compound, case, theory, remark, "C 1s BE (vs. E_vac of the adsorbate-free surface, one-point calibration to experiment) [eV]"
low-cristobalite SiO₂ (101) facet terminated by single silanols at 4.9/nm², "C atom (in a molecule with no bond to the surface; bonded to 2 H and 2 C) of intact adsorbed (3-aminopropyl)triethoxysilane, coverage 0.61 per nm²", HSE06 ΔSCF on r2SCAN+rVV10 geometries, "its lab check passed, but had no case like this", 290.67